Computed values

We ran PBE on TaIr2WO8 (Cmm2, orthorhombic) and found that its electronic density of states near the Fermi level (within about 0.4 eV) is 0.271 states/eV per atom. We ran r2SCAN on Bi-V and found that its electronic density of states near the Fermi level (within about 0.4 eV) is 0.639 states/eV per atom and its ΔE (vs. R-3m phase) is 232.8 meV/atom. We ran PBEsol on Ni9Sn2Sb (I4/mmm, tetragonal) (+3% uniaxial strain along [100]) (remark: doubtful: the average over energy may be far from the value at the Fermi level itself, and can even change the other way) and found that its electronic density of states near the Fermi level (within about 0.4 eV) is 0.883 states/eV per atom. We ran LDA on Ti6C5N (P-3m1) (on the lattice of Zr6C5N) and found that its electronic density of states near the Fermi level (within about 0.4 eV) is 0.253 states/eV per atom. We ran PBE on NbReCo2P2 (Pmn21) (remark: doubtful: the average over energy may be far from the value at the Fermi level itself, and can even change the other way) and found that its electronic density of states near the Fermi level (within about 0.4 eV) is 0.704 states/eV per atom. We ran PBEsol on ordered Hf0.125Ti0.875Si (Pm, monoclinic) (+0.5% uniaxial strain along [010]) and found that its electronic density of states near the Fermi level (within about 0.4 eV) is 0.387 states/eV per atom, its E(ε) − E(0) is 0.192 meV/atom and its longitudinal stress in uniaxial tension (+) or compression (−) is 1.042 GPa. We ran LDA on TaW2MoS8 (P3m1, trigonal) and found that its electronic density of states near the Fermi level (within about 0.4 eV) is 0.174 states/eV per atom. When WGeSi (C2/m, monoclinic) (+1.2% biaxial strain in the (010) plane) is calculated with r2SCAN, the electronic density of states near the Fermi level (within about 0.4 eV) is 0.169 states/eV per atom, the E(ε) − E(0) is 5.799 meV/atom and the average in-plane normal stress (+ tensile, − compressive) is 5.438 GPa. We ran revPBE+D3(BJ) on Ag5In3Sb4 (Pmm2, orthorhombic) and found that its electronic density of states near the Fermi level (within about 0.4 eV) is 0.377 states/eV per atom. We ran PBEsol on VCo2NiSi2 (Pmc21, orthorhombic) (+2.4% biaxial strain in the (001) plane) and found that its electronic density of states near the Fermi level (within about 0.4 eV) is 0.975 states/eV per atom, its near-EF spin polarization is 14.68 % and its largest local spin magnetic moment μ_spin is 0.934 μB. We ran PBEsol on Nb3ZrO8 (Cmmm, orthorhombic) (+3.6% biaxial strain in the (010) plane) (remark: doubtful: the average over energy may be far from the value at the Fermi level itself, and can even change the other way) and found that its electronic density of states near the Fermi level (within about 0.4 eV) is 0.802 states/eV per atom. When SbBr4 (Imma) (on the lattice of SbI4) is calculated with vdW-DF, the electronic density of states near the Fermi level (within about 0.4 eV) is 1.031 states/eV per atom. When Ti3CuAl2 (P2/m) (+6.75% shear strain between [001] and [010]) is calculated with r2SCAN, the electronic density of states near the Fermi level (within about 0.4 eV) is 0.888 states/eV per atom. We ran PBE on WTi3Se5Te3 (P3m1, trigonal) (at 0.5 GPa) and found that its electronic density of states near the Fermi level (within about 0.4 eV) is 0.528 states/eV per atom. We ran WC on CsRbAg2F6 (I422, tetragonal) and found that its electronic density of states near the Fermi level (within about 0.4 eV) is 0.254 states/eV per atom. When Pt4S3Se5 (P3m1) (-0.8% biaxial strain in the (0001) plane) is calculated with LDA, the electronic density of states near the Fermi level (within about 0.4 eV) is 0.224 states/eV per atom. We ran PBE+D3 on In2SbBi (P4mm, tetragonal) (remark: doubtful) and found that its electronic density of states near the Fermi level (within about 0.4 eV) is 0.276 states/eV per atom. We ran MS2 on FeNi2O4 (Fd-3m, cubic) (-2.25% biaxial strain in the (001) plane) (remark: doubtful) and found that its electronic density of states near the Fermi level (within about 0.4 eV) is 0.708 states/eV per atom. We ran revPBE+D3(BJ) on Ge2Si5C5 (Cm, monoclinic) (at 16 GPa) (remark: doubtful: the cells may differ in a second way, such as a distortion that only some of them made, so their differences needn't come from the stated change) and found that its electronic density of states near the Fermi level (within about 0.4 eV) is 0.255 states/eV per atom. We ran WC on PdNi6Cu2Sn3 (P-3m1, trigonal) (at 1.5 GPa) and found that its electronic density of states near the Fermi level (within about 0.4 eV) is 0.556 states/eV per atom. When ZrNb3Si2C6 (P3m1, trigonal) is calculated with LDA, the electronic density of states near the Fermi level (within about 0.4 eV) is 0.300 states/eV per atom. We ran PBE+D3(BJ) on Mo3ReS5Se3 (Cm) (-2.4% biaxial strain in the (100) plane) and found that its electronic density of states near the Fermi level (within about 0.4 eV) is 0.247 states/eV per atom, its E(ε) − E(0) is 15.52 meV/atom and its average in-plane normal stress (+ tensile, − compressive) is -5.420 GPa. We ran r2SCAN on ordered PdSi0.25Ge0.75 (P21/m, monoclinic) (at 3 GPa) and found that its electronic density of states near the Fermi level (within about 0.4 eV) is 0.261 states/eV per atom. When Ba2TaSnO6 (P4/mmm, tetragonal) is calculated with r²SCAN+SOC, the electronic density of states near the Fermi level (within about 0.4 eV) is 0.145 states/eV per atom.